DFT results

BaRuO4 (P21/c) by DFT-r2SCAN → largest atomic magnetic moment 0.79 Bohr magnetons, J_s 0.00 T, min(E_non-FM) − E_FM -5 meV per magnetic atom